{"compound": "GaAlNaLiS4", "space_group": "I-4, tetragonal", "method": "optB86b-vdW", "hole effective mass (harmonic mean over directions) [mₑ]": 0.715, "excess enthalpy over a mechanical mixture of I-4 LiNaAl2S4 and I-4 LiNaGa2S4 [meV per atom]": 1.970}
{"compound": "ScLuGe2O7", "space_group": "C2, monoclinic", "method": "r²SCAN", "remark": "doubtful", "hole effective mass (harmonic mean over directions) [mₑ]": 2.419}